Calculated properties

crystal; space group; case; theory; result
YGe3; Cmcm; +2% uniaxial strain along [010]; r2SCAN+D3(BJ)-ATM; "N(E) within ~0.2 eV of E_F 0.277 states/eV per atom; energy difference ΔE with respect to the unstrained lattice 3.311 meV/atom; uniaxial normal stress (compression negative) 2.563 GPa"
Ti2TaSi6; C222; -; DFT-r2SCAN; N(E) within ~0.2 eV of E_F 0.277 states/eV per atom
Fe2NiGa inverse Heusler alloy; -; fixed Fe2NiSi cell; DFT-HSE06; "N(E) within ~0.2 eV of E_F 0.408 states/eV per atom; spin polarization P close to the Fermi level -37.48 %; maximum local spin moment 3.087 μ_B"
V2CGe; P63/mmc; at 6 GPa; revTPSS; N(E) within ~0.2 eV of E_F 0.614 states/eV per atom
SiSe2F5; C2/m; -; r2SCAN+SOC; N(E) within ~0.2 eV of E_F 0.111 states/eV per atom
Ga2Al; C2/m; -; DFT-HSE06; "N(E) within ~0.2 eV of E_F 0.306 states/eV per atom; Fermi-surface average of v_F 13.94 10⁵ m/s"
NbO; Pm-3m; -1% uniaxial strain along [111]; DFT-r2SCAN; "N(E) within ~0.2 eV of E_F 0.333 states/eV per atom; Drude ħω_p (rms average over x, y and z) 5.376 eV; unscreened plasma energy in the basal plane 5.342 eV; free-carrier plasma energy in the c direction 5.444 eV; orientation-averaged ρλ product 11.12 10⁻¹⁶ Ω m²; in-plane ρ_0 × λ (⊥ c) 11.23 10⁻¹⁶ Ω m²"
Zr2AlC; P63/mmc; fixed Nb2AlC cell; WC; N(E) within ~0.2 eV of E_F 0.624 states/eV per atom
RuNiGe; P4/nmm; -; DFT (LDA); "N(E) within ~0.2 eV of E_F 1.422 states/eV per atom; spin polarization P close to the Fermi level -9.08 %; maximum local spin moment 0.220 μ_B"
MnPd5; Cmmm; -; r2SCAN+rVV10; "N(E) within ~0.2 eV of E_F 0.749 states/eV per atom; spin polarization P close to the Fermi level -22.31 %; maximum local spin moment 4.241 μ_B"
Cu2HgPbS4; I-42m; at a pressure of 3 GPa; v2-sregTM; N(E) within ~0.2 eV of E_F 0.215 states/eV per atom
TaTiCN; Pmn21; -; mBEEF; N(E) within ~0.2 eV of E_F 0.258 states/eV per atom